Calculated properties

At the SevenNet-0 (machine-learned potential) level, W2NbB2 [P4/mbm] shows a bulk modulus of 293 GPa.
At the GGA-PBEsol level, La2Ni2SiP [P-6m2] shows a formation enthalpy of -0.97 eV/atom.
At the GGA-PBEsol level, AgCuFr2SO3 [Cm, #8] (remark: doubtful: the cell and its end members may not have kept one structure) shows a Fr2CuAgO4–Fr2CuAgS4 mixing energy (Amm2 endmembers as reference) of 44.18 meV per atom.
At the r²SCAN level, MgCu2Zn3 [P6/mmm] shows a DOS within ~0.2 eV of E_F of 0.258 states/eV per atom, an intraband plasma frequency ω_p (isotropic average) of 6.810 eV, an in-plane Drude plasma frequency of 6.134 eV, a Drude plasma frequency for light polarized along c of 7.992 eV, an orientationally averaged ρλ figure of merit of 11.36 10⁻¹⁶ Ω m² and a ρ_0λ within the basal plane of 13.29 10⁻¹⁶ Ω m².